{"compound": "MgZn2Te3", "space_group": "Cc, No. 9", "system": "hole-type charge carriers", "method": "r2SCAN + spin-orbit coupling", "S (600 K, doping 1e+18 cm⁻³) [μV K⁻¹]": 581, "S (600 K, doping 1e+19 cm⁻³) [μV K⁻¹]": 384, "S (600 K, doping 1e+20 cm⁻³) [μV K⁻¹]": 197, "S (600 K, doping 1e+21 cm⁻³) [μV K⁻¹]": 66}
{"compound": "Sr2(O2)F2", "space_group": "C2/m", "system": "electrons", "method": "r2SCAN + spin-orbit coupling", "S (600 K, doping 1e+18 cm⁻³) [μV K⁻¹]": -726, "S (600 K, doping 1e+19 cm⁻³) [μV K⁻¹]": -528, "S (600 K, doping 1e+20 cm⁻³) [μV K⁻¹]": -332, "S (600 K, doping 1e+21 cm⁻³) [μV K⁻¹]": -150}
{"compound": "double perovskite Ba2InTaO6", "system": "CB electrons", "method": "r2SCAN + spin-orbit coupling", "S (600 K, doping 1e+18 cm⁻³) [μV K⁻¹]": -843, "S (600 K, doping 1e+19 cm⁻³) [μV K⁻¹]": -644, "S (600 K, doping 1e+20 cm⁻³) [μV K⁻¹]": -446, "S (600 K, doping 1e+21 cm⁻³) [μV K⁻¹]": -248}
{"compound": "Na2UF8", "space_group": "I4/mmm, No. 139", "system": "hole-type charge carriers", "method": "HSE06 + spin-orbit coupling", "remark": "The holes are so heavy that they may hop rather than move in bands, which the calculation assumes", "S (600 K, doping 1e+18 cm⁻³) [μV K⁻¹]": 794, "S (600 K, doping 1e+19 cm⁻³) [μV K⁻¹]": 595, "S (600 K, doping 1e+20 cm⁻³) [μV K⁻¹]": 398, "S (600 K, doping 1e+21 cm⁻³) [μV K⁻¹]": 207}
{"compound": "Al2GeTe4", "space_group": "I-4", "system": "holes", "method": "r2SCAN + spin-orbit coupling", "remark": "The undoped crystal's own electrons and holes change the coefficient by 10 μV/K or more up to 10¹⁸ per cm³ at 600 K and up to 10¹⁹ at 900 K, and the second set's often at heavier doping and lower temperature too. Those values hang on the gap, and on giving electrons and holes the same relaxation time. r2SCAN usually makes a gap too narrow. HSE06 gives these bands a gap of 0.88 eV", "S (600 K, doping 1e+18 cm⁻³) [μV K⁻¹]": 554, "S (600 K, doping 1e+19 cm⁻³) [μV K⁻¹]": 454, "S (600 K, doping 1e+20 cm⁻³) [μV K⁻¹]": 259, "S (600 K, doping 1e+21 cm⁻³) [μV K⁻¹]": 77}
{"compound": "C11H9CuIN3O", "space_group": "P-1, No. 2", "system": "hole-type charge carriers", "method": "HSE06 + spin-orbit coupling", "remark": "The holes are so heavy that they may hop rather than move in bands, which the calculation assumes", "S (600 K, doping 1e+18 cm⁻³) [μV K⁻¹]": 746, "S (600 K, doping 1e+19 cm⁻³) [μV K⁻¹]": 548, "S (600 K, doping 1e+20 cm⁻³) [μV K⁻¹]": 348, "S (600 K, doping 1e+21 cm⁻³) [μV K⁻¹]": 141}
{"compound": "Ag3Sn2Si3P6", "space_group": "I-43m, No. 217", "system": "CB electrons", "method": "HSE06 + spin-orbit coupling", "S (600 K, doping 1e+18 cm⁻³) [μV K⁻¹]": -175, "S (600 K, doping 1e+19 cm⁻³) [μV K⁻¹]": -369, "S (600 K, doping 1e+20 cm⁻³) [μV K⁻¹]": -212, "S (600 K, doping 1e+21 cm⁻³) [μV K⁻¹]": -85}
{"compound": "Sc4SeS5", "space_group": "C2/m, No. 12", "system": "hole-type charge carriers", "method": "r2SCAN + spin-orbit coupling", "remark": "The undoped crystal's own electrons and holes change the coefficient by 10 μV/K or more up to 10¹⁹ per cm³ at 600 K and up to 10²⁰ at 900 K, and the second set's often at heavier doping and lower temperature too. Those values, of which some even have their sign reversed, hang on the gap, and on giving electrons and holes the same relaxation time. r2SCAN usually makes a gap too narrow. HSE06 gives these bands a gap of 0.95 eV", "S (600 K, doping 1e+18 cm⁻³) [μV K⁻¹]": -86, "S (600 K, doping 1e+19 cm⁻³) [μV K⁻¹]": 364, "S (600 K, doping 1e+20 cm⁻³) [μV K⁻¹]": 269, "S (600 K, doping 1e+21 cm⁻³) [μV K⁻¹]": 111}